Calculated properties

With CCSD(T)//PBE0-D3(BJ), we obtain for the gas-phase reaction Mn(CO)4 → Mn(CO)3 + CO (remark: a ground state's spin is unsure; a large T1 diagnostic; the program warned about an electronic state) a bond dissociation enthalpy at 298 K of 857.3 kJ/mol.
Calculations on the gas-phase reaction Mn(OAc)2 → Mn(OAc) + OAc with CCSD(T)//PBE0-D3(BJ) (remark: not checked against measurements; the program warned about an electronic state) yield a bond dissociation enthalpy at 298 K of 479.8 kJ/mol.
With CCSD(T)//PBE0-D3(BJ), we obtain for the gas-phase reaction Cu(OAc)2 → Cu(OAc) + OAc (remark: not checked against measurements; the program warned about an electronic state) a bond dissociation enthalpy at 298 K of 366.2 kJ/mol.
Calculations on the gas-phase reaction Ga(OAc) → Ga + OAc with CCSD(T)//PBE0-D3(BJ) (remark: not checked against measurements; the program warned about an electronic state) yield a bond dissociation enthalpy at 298 K of 458.4 kJ/mol.